PbF2 (I-42m) / HSE06 / computed band gap E_g: 5.2 eV [measured: PbF2 (phase not stated): band gap = 5.8 eV (300 K)]
Nb₄AcO₆ (P4/mmm, no. 123) / r2SCAN / net magnetization: 0.0 Bohr magnetons per atom